r²SCAN on HSE06 geometries gives the Be–Ti complex (Be$_{\mathrm{Ga}}$–Ti$_{\mathrm{Ga}}$) in beta-Ga$_{2}$O$_{3}$ (charge +1, spin 1/2, on the Ga site with 4 O at a mean 1.84 Å and the Ga site with 6 O at a mean 2.00 Å, about Cs symmetry, nucleus: Ga with 6 O at 1.91 to 2.10 Å, 2.1 Å from the atom with the most spin, mean of 2 alike) a nuclear quadrupole coupling constant (NQCC) of gallium-69 of 18.8 MHz and an atomic spin population (Voronoi partitioning) of -0.007 electrons.

r²SCAN on HSE06 geometries gives the In–Mn complex (In$_{\mathrm{Ga}}$–Mn$_{\mathrm{Ga}}$) in wurtzite GaN (P6$_{3}$mc) (charge 0, spin 2, about Cs symmetry, nucleus: Ga with 4 N at 1.94 to 1.96 Å, 3.13 Å from the atom with the most spin, mean of 2 alike) a nuclear quadrupole coupling constant (NQCC) of gallium-69 of 5.18 MHz and an atomic spin population (Voronoi partitioning) of 0.005 electrons.